- SiO2 on Si(110), Si atom (bonded to 1 H at 1.58 Å, 1 O at 1.64 Å and 2 Si at 2.32 to 2.37 Å; bonded to the added H; 0.7 Å into the Si from the interface) at interstitial H (charge +1; 1.2 Å into the Si from the interface) in a stack: HSE (remark: one small model of the interface; includes a wider rearrangement of the stack) ground-state IAO charge of Si 0.77 e